DFT results

Calculations on Ir(hfac) adsorbed on Ir(211) (hfac: hexafluoroacetylacetonate) with rev-vdW-DF2 yield a r_max(C–F), adsorbate-internal bonds of 1.36 Å. Calculations on the Ru(CF3C(O)CC(CF3)O) moiety bound to the (0001) face of elemental ruthenium with rev-vdW-DF2 yield a r_max(C–F), adsorbate-internal bonds of 1.39 Å. Calculations on Rh(hfac) adsorbed on Rh(111) (hfac: hexafluoroacetylacetonate) with rev-vdW-DF2 yield a r_max(C–F), adsorbate-internal bonds of 1.36 Å. With rev-vdW-DF2, we obtain for the Cu(CF3C(O)CC(CF3)O) moiety bound to the (111) face of elemental copper a r_max(C–F), adsorbate-internal bonds of 1.36 Å.